Calculated properties

At the r2SCAN+rVV10 level, barium hafnium sulfide (R-3) shows a mh (∥ ab) of 1.8 m_0 and an effective hole mass along the crystallographic c axis of 0.93 m_0. According to r2SCAN+rVV10, NiB12H12 (C2/c) has an effective hole mass along a direction 3° from the a axis of 3.0 m_0, a hole eff. mass (b direction) of 4.5 m_0 and a mh at 3° to the (001) plane normal of 8.2 m_0. According to r2SCAN+rVV10, K3SrCd2Cl9 (P-3m1) has a mh (∥ ab) of 1.1 m_0 and an effective hole mass along the crystallographic c axis of 2.2 m_0. At the r2SCAN+U level, manganese(III) sulphate (C2/c) shows a hole eff. mass (9° from c) of 5.9 m_0, an effective mass of holes at 9° to the bc-plane normal of 25 m_0 and a hole eff. mass (b direction) of 27 m_0. At the r²SCAN level, tantalum(V) oxide (Cmcm) shows an effective hole mass along the crystallographic c axis of 0.72 m_0, a hole eff. mass (b direction) of 5.9 m_0 and a mh* (∥ a) of 8.8 m_0. According to r2SCAN+rVV10, C8H12N2NiO4S2 (P21) has a mh at 8° to the (001) plane normal of 3.3 m_0, a hole eff. mass (b direction) of 3.8 m_0 and an effective hole mass along a direction 8° from the a axis of 14 m_0. At the r²SCAN level, BaAgF5 (P-1) shows a hole effective mass at 6° from [01−1] of 1.6 m_0 and an effective hole mass along a direction 6° from the a axis of 14 m_0. According to r2SCAN+rVV10, BaY2S4 (Cmcm) has an effective hole mass along the crystallographic c axis of 1.1 m_0, a mh* (∥ a) of 1.6 m_0 and a hole eff. mass (b direction) of 1.9 m_0. At the r2SCAN+rVV10 level, TlCdIBr2 (P21/m) shows an effective hole mass along the crystallographic c axis of 0.49 m_0, a hole eff. mass (b direction) of 2.0 m_0 and a hole effective mass perpendicular to the bc plane of 14 m_0. At the r²SCAN level, strontium metavanadate (C2/m) shows an effective hole mass along a direction 5° from the a axis of 1.1 m_0, a mh at 5° to the (001) plane normal of 2.8 m_0 and a hole eff. mass (b direction) of 6.3 m_0. At the r²SCAN level, K3NdDy2O6 (C2/m) shows an effective hole mass along a direction 2° from the a axis of 2.0 m_0, a hole eff. mass (b direction) of 2.1 m_0 and a mh at 2° to the (001) plane normal of 8.0 m_0. At the r2SCAN+rVV10 level, InPuSn2Br8 (P2/m) shows a hole eff. mass (b direction) of 0.60 m_0, a hole effective mass at 3° from [101] of 0.65 m_0 and a hole effective mass at 5° from [10−1] of 1.8 m_0. According to r2SCAN+rVV10, IrAt3 (C2/m) has an effective mass of holes at 5° to the bc-plane normal of 1.5 m_0, a hole eff. mass (5° from c) of 2.2 m_0 and a hole eff. mass (b direction) of 2.3 m_0. According to r2SCAN+rVV10, C24H40O2 (P-1) has an effective mass of holes at 18° to the bc-plane normal of 8.0 m_0, a hole effective mass at 21° from [011] of 17 m_0 and a hole effective mass at 20° from [110] of 36 m_0. At the r2SCAN+U+rVV10 level, Fe(HF2)F2 (C2/c) shows a hole effective mass at 2° from [101] of 5.0 m_0 and a hole effective mass at 3° from [10−1] of 15 m_0. At the r2SCAN+rVV10 level, K2HgSnI4 (C2/m) shows a hole effective mass at 8° from [101] of 0.61 m_0, a hole eff. mass (b direction) of 0.84 m_0 and a hole effective mass at 16° from [10−1] of 2.2 m_0.